Computed values

[PET-OMat, by classical dynamics] GdCu3Al2 (Cmmm), element: Cu, temperature: 900, vacancies: 2 (remark: an upper limit): log10 of Cu's tracer diffusion coefficient (or its upper limit) at 900 K with 2% of its sites empty, in dynamics under a universal potential = -8.64 cm²/s